Within r2SCAN, the (101) surface of Ca2CuZnAl2Sb2O12 in P42/n is found to have a surface energy σ of 1.64 J m⁻².